Simulation summary

PBEsol run on Hf3RuIn2 in P4/mmm finished: DOS within ~0.2 eV of EF = 0.690 states/eV per atom, polycrystalline shear modulus in the Voigt-Reuss-Hill approximation = 48.62 GPa, VRH Young's modulus = 129.0 GPa, C11 = 233.3 GPa, C12 = 73.80 GPa, C13 = 85.32 GPa
r²SCAN+rVV10 run on Mo2SSeTe2 in R3m finished: directional harmonic mean hole mass ⟨1/mh*⟩⁻¹ = 1.088 mₑ
r2SCAN run on Zr4Cu3In in P4/mmm finished: mean atomic volume = 18 Å³/atom
PET-MAD-S 1.6 (machine-learned potential) run on Li4CuNI2 in Immm (remark: without LO-TO splitting) finished: highest Γ-point phonon frequency = 618 cm⁻¹
r2SCAN run on SnSi3 in P3m1 finished: mean atomic volume = 23 Å³/atom
HSE06 run on Ge2PtSe3S3 in Cm finished: calculated energy gap = 1.0 eV
PET-OMat-S (machine-learned potential) run on Na2ThAs2 in P-3m1, (11-20) plane strained biaxially by +1.2% (remark: without LO-TO splitting) finished: highest Γ-point phonon frequency = 188 cm⁻¹
HSE06 run on MgCd2ZnSO3 in Pm finished: calculated energy gap = 1.7 eV
PBEsol run on NaHgPS4 in I-4 finished: directional harmonic mean hole mass ⟨1/mh*⟩⁻¹ = 1.468 mₑ
HSE06 run on Pb5S4Te in R-3m, (11-20) plane strained biaxially by -1% finished: calculated energy gap = 0.8 eV
PBEsol run on Fe2CrCSn in P4/mmm finished: C13 = 113.4 GPa, C33 = 485.3 GPa, C44 = 99.04 GPa, maximum spin magnetic moment on a single atom = 1.065 Bohr magnetons, ν (Hill average) = 0.258, polycrystalline longitudinal elastic wave velocity vl = 6.379 km s⁻¹
mTASK run on VMoS3Se in P1 finished: DOS within ~0.4 eV of EF = 0.459 states/eV per atom
PBEsol run on BaMgCu2V2O8 in P-3 finished: wavenumber of the lowest-lying optical phonon at the Brillouin zone centre (negative if imaginary) = 80.55 cm⁻¹, ⟨ε∞⟩ = 5.897, polarization-averaged long-wavelength refractive index = 2.428
r2SCAN run on KCuS in Cmcm finished: CBM effective mass = 0.50 mₑ
GFN1-xTB (tight binding) run on In6PAs4Sb in P3m1 finished: mean atomic volume = 29 Å³/atom
HISS+SOC run on NaBiHf2O6 in Imm2 (remark: without LO-TO splitting) finished: highest Γ-point phonon frequency = 828 cm⁻¹
HSE06 run on TaMo8 in I4/mmm (remark: without LO-TO splitting) finished: highest Γ-point phonon frequency = 296 cm⁻¹
HSE06 run on Sc3NiAu2 in P4/mmm, in the Sc3NiZn2 lattice finished: calculated energy gap = 0.0 eV
GW (G0W0@HSE06) run on Ag4S3O3 in P1, +2% equibiaxial strain in (100), other strain components zero (remark: doubtful) finished: calculated smallest direct gap = 1.000 eV
PBEsol run on In4P3As in P3m1 (remark: doubtful: the gap is so narrow that the bands may be inverted) finished: CBM effective mass = 0.03 mₑ
r2SCAN run on Rb4Au4Se3S in Imm2 finished: ⟨ε∞⟩ = 4.326, polarization-averaged long-wavelength refractive index = 2.080
PBEsol run on MgAg2Cu in I4/mmm, +2.4% equibiaxial strain in (110), other strain components zero finished: wavenumber of the lowest-lying optical phonon at the Brillouin zone centre (negative if imaginary) = 82.50 cm⁻¹
HSEsol run on ZrPtSn in P-62m finished: calculated energy gap = 0.0 eV
vdW-DF3-opt2 run on Zr2Co2Ni in Immm finished: mean atomic volume = 15 Å³/atom